Simulation summary

fluorinated monoclinic HfO$_{2}$(001) with 7.6 × 10¹⁴ bridging F atoms/cm², N atom (bonded to 2 C and Hf, and to Hf of the surface; one of 2 alike) of intact adsorbed Hf(NMe2)4, adsorbed at an areal density of 0.95/nm² / HSE06 ΔSCF on r2SCAN+rVV10 geometries (remark: its lab check passed, but had no case like this; one of several forms of this termination; the surface is metastable, as it has a lower form) / binding energy E$_{b}$ of the nitrogen 1s level with respect to the vacuum level of the surface without adsorbates (calibrated to one measured line): 403.71 eV